formula	symmetry	case	functional	remark	result	lab value
NbMoCSi	Pmm2	-	DFT (PBE)	-	ΔEf -0.1 eV per atom	-
HgGeO3	R32, rhombohedral	-2% isotropic strain within the (0001) plane	DFT (PBEsol)	doubtful	DOS near EF (about ±0.2 eV) 0.034 states/eV per atom	-
CoFe	Cmm2	+3% biaxial strain in the (010) plane	WC	-	magnetic moment 2.2 μ_B/atom	unstrained CoFe (Pm-3m): saturation moment per atom 2.5 μB (0 K)
GaInPSb	Pmm2, orthorhombic	-2% isotropic strain within the (001) plane	MS2	-	computed energy gap 0.0 eV	-